First-principles data

| Compound | Space group | Theory | Elastic Debye temperature [K] |
|---|---|---|---|
| orthorhombic La4N4PdPt | Cmmm | DFT-r2SCAN | 324.2 |
| monoclinic Al5TaTi4 | P2/m | DFT-PBEsol | 491.2 |
| orthorhombic CaNi2P4 | Fddd | DFT-PBEsol | 426.9 |
| rhombohedral Al2Ga4PSb5 | R3 | PET-OMat-S (machine-learned potential) | 270.2 |
| triclinic PdTa4 | P-1 | DFT-r2SCAN | 263.4 |
| orthorhombic Nb5Ni | Cmmm | DFT-PBEsol | 339.1 |
| YGe2TaO8 | I-4m2 | DFT-PBEsol | 533.0 |
| orthorhombic Li2S3Sn | Cmc2_1 | MACE-MPA-0+D3(BJ) (machine-learned potential) | 274.1 |
| monoclinic NiSc3Zn2 | P2/m | DFT-r2SCAN | 383.9 |
| monoclinic Cs5F2H4K | C2/m | DFT-HSE06 | 165.4 |
| monoclinic Co2Lu4Mg3 | P2/m | PET-OMat-S (machine-learned potential) | 218.2 |
| monoclinic AuIr2Zn3 | P2/m | DFT-HSE06 | 323.6 |